| compound | symmetry | system | theory | remark | result |
|---|---|---|---|---|---|
| C diffusion along the Cu(111)/Mo(110) coincidence interface | - | surface cell ratio 10:8, misorientation 5.3°, Mo strain ε1 = 0.3%, ε2 = -1.7% | DFT (PBEsol) | the same calculation in r2SCAN missed its lab check; an idealized interface | ΔE_sub of C relative to the most stable C state there 1.01 eV; energy penalty for interstitial occupancy by C relative to its most stable state there 0.00 eV |
| reaction of gaseous TiCl4 with 2 SiH3CH3(g) to give solid TiSi2, 2 CH4(g) and 4 HCl(g) | - | - | rev-vdW-DF2 | this method missed its lab check, putting depositions too far uphill | reaction energy from total electronic energies 2.23 eV; Gibbs free energy of reaction at 200 °C and 1 bar partial pressure of each gas 0.70 eV; Gibbs free energy of reaction at 300 °C and 1 bar partial pressure of each gas 0.38 eV; Gibbs free energy of reaction at 400 °C and 1 bar partial pressure of each gas 0.05 eV |
| monoclinic HfO2 | P21/c | Lu on Hf's site next to Ti on Hf's site, charge +1, spin 1, about C1 symmetry, nucleus: Ti with 7 O at 1.82 to 2.22 Å, part of the defect, 2.08 Å from the atom with the most spin | DD-PBE0 on HSE06 geometries | not checked against measurements | ⁴⁷Ti QCC 24.9 MHz |
| ordered In0.25Al0.75P | P-43m | Zr substitutional on In (ZrIn), ordered alloy, under the most favorable growth conditions for the defect, Δμ_Zr = -2.37 eV and Δμ_In = 0 eV relative to the elemental phases | r2SCAN with HSE06 band edges + a polaron self-interaction correction | not checked against measurements | E_form at the VBM (q = 0) 2.63 eV |
| NbAl3 | I4/mmm | Sn substitutional on Al (SnAl), most favorable crystallographically distinct site, rich conditions limited only by the pure elements or spontaneous vacancies, no other intermetallics or compounds included | DFT (r2SCAN) | not checked against measurements | defect formation energy of dissolved Sn, Nb-rich chemical potentials, bulk Sn reference 0.19 eV; defect formation energy of dissolved Sn, Al-rich chemical potentials, bulk Sn reference 0.83 eV |
| reaction Rh(EtCp)(cod)* + O* → Rh(EtCp)* + cyclo[CH(O)CH2CH2CHCHCH2CH2CH]* on Rh(100) | - | cod: 1,5-cyclooctadiene | harmonic transition-state theory on rev-vdW-DF2 | this method missed its lab check on barriers; an adsorbed state has a lower form, perhaps behind a barrier; only an estimate, as no saddle converged | 200 °C forward rate constant per site at unit coverages, log10(k/s⁻¹) -22.1; 300 °C forward rate constant per site at unit coverages, log10(k/s⁻¹) -15.9; 400 °C forward rate constant per site at unit coverages, log10(k/s⁻¹) -11.5 |
| RuAl | Pm-3m | randomly distributed substitutional V on Al sites, defect-to-lattice-site ratio 2.8:100, corresponding to 6% of the aluminum positions | DFT (PBEsol) | - | d_min(V–V) 3.05 Å; closest V···Al contact 2.92 Å; closest V···Ru contact 2.51 Å; d_min(Al–Al) 2.95 Å; closest Al···Ru contact 2.56 Å; d_min(Ru–Ru) 2.92 Å |
| beta-Ga2O3 | - | S substitutional on O complexed with a Li substitutional on Ga (SO–LiGa), charge -1, spin 1/2, on the Ga site with 4 O at a mean 1.84 Å and the O site with 3 Ga at a mean 1.91 Å, about Cs symmetry, nucleus: Ga with 4 O at 1.83 to 1.87 Å, 3.29 Å from the atom with the most spin, mean of 2 alike | PBEsol on HSE06 geometries | this charge is never the stable one | e²qQ/h for ⁶⁹Ga 17.2 MHz; spin density integrated over the atom's Voronoi cell 0.002 electrons |
| diamond-cubic Ge | Fd-3m | P substitutional complexed with a P substitutional (PGe–PGe), net magnetization 1 μB (q = +1), 0 μB (q = 0) | DFT (r2SCAN) | the pair isn't bound at some charges; such barriers missed their lab check, and real ones can be far lower | Marcus barrier for electron capture in charge state +1 0.03 eV; nonradiative hole capture barrier in the Marcus approximation, charge state 0 before capture 0.02 eV |
| amorphous Ga-Zn-O with Ga:Zn = 2:1 | - | O atom (bonded to 4 Ga; 2.79 Å from the defect) at an O vacancy holding one H (charge +1; as H on metal; the missing O was bonded to 2 Ga and 1 Zn; nearest metals Ga at 1.7 Å, Zn at 3.0 Å, Ga at 3.0 Å, Ga at 3.2 Å and Ga at 3.5 Å) | LAK on r2SCAN geometries | such values missed their lab check; a learned potential made the glass; includes a lasting rearrangement of the glass | nuclear quadrupole coupling constant C_Q of ¹⁷O 3.26 MHz |
| CuAu-I ordered In0.5Ga0.5As | - | vacancy on the Ga sublattice complexed with a Si substitutional on In (VGa–SiIn), In and Ga in alternate (001) planes (the real alloy is mostly random), charge -2, C1 symmetry, local vibrational mode: the 2nd highest of 3 | DFT (r2SCAN) | - | proportion of the vibrational mode's kinetic energy localised on the silicon of the defect 0.82; fractional contribution to the kinetic energy of the mode from one arsenic atom located 2.44 Å from the defect silicon 0.07; fractional contribution to the kinetic energy of the mode from one arsenic atom located 2.42 Å from the defect silicon 0.06; tilt of the defect Si atom's oscillation direction away from the c-axis 72 degrees |
| ferroelectric Pca2_1 Hf0.5Zr0.5O2(001) film sandwiched between Cu(111) electrodes under short-circuit conditions | - | 8 cation planes thick, ordered alloy, fcc Cu strained to fit the film, abrupt single-domain model, polarization counted from cubic fluorite, polarized from bottom to top, with one O moved from the film's outermost layer into the electrode at the bottom interface, one per 79 Å², neutral cell | PBEsol with a finer k-mesh on r2SCAN+rVV10 geometries | the same calculation in r2SCAN+rVV10 missed its lab check; the moved atom left the layer that it was put in; includes the electrode's rearranging | O transfer energy from the film into the electrode 0.28 eV |